Calculated properties

Task: estimate the vdW-DF-cx result for Zn4Te3Se (P-43m).
Answer: longitudinal speed of sound in a polycrystal 4.025 km/s, transverse speed of sound in a polycrystal 2.092 km/s and elastic Debye temperature 230.4 K

Task: estimate the PET-MAD-S 1.6 (machine-learned potential) result for KTaS3 (Pm-3m).
Answer: longitudinal speed of sound in a polycrystal 5.724 km/s, transverse speed of sound in a polycrystal 3.159 km/s and elastic Debye temperature 370.3 K

Q: What does PBEsol give for antiperovskite Sc3InC (Pm-3m)?
A: The longitudinal speed of sound in a polycrystal is 6.845 km/s, the transverse speed of sound in a polycrystal is 4.298 km/s and the elastic Debye temperature is 534.7 K.

Task: estimate the PBEsol result for TaTi2B6 (R-3m).
Answer: longitudinal speed of sound in a polycrystal 9.296 km/s, transverse speed of sound in a polycrystal 5.969 km/s and elastic Debye temperature 952.8 K